Within DFT-PBEsol, a two-dimensional crystal of Ti<sub>2</sub>Zr<sub>2</sub>Te<sub>7</sub>Se is found to have a mixing energy relative to isostructural ZrTiSe<sub>4</sub> and ZrTiTe<sub>4</sub> sheets of 0.592 meV/atom.
A two-dimensional crystal of Ti<sub>2</sub>Zr<sub>2</sub>Te<sub>3</sub>Se<sub>5</sub> was studied in revPBE (remark: doubtful: it includes the strain energy of another functional's geometry), where its mixing energy relative to isostructural ZrTiSe<sub>4</sub> and ZrTiTe<sub>4</sub> sheets equals 4.388 meV/atom.
A two-dimensional crystal of TiZrTe<sub>3</sub>Se was studied in PET-OMAD-S (machine-learned potential), where its mixing energy relative to isostructural ZrTiSe<sub>4</sub> and ZrTiTe<sub>4</sub> sheets equals 0.463 meV/atom.
Within r²SCAN+SOC, a two-dimensional crystal of TiZrTeSe<sub>3</sub> (remark: doubtful: it includes the strain energy of another functional's geometry) is found to have a mixing energy relative to isostructural ZrTiSe<sub>4</sub> and ZrTiTe<sub>4</sub> sheets of -7.209 meV/atom.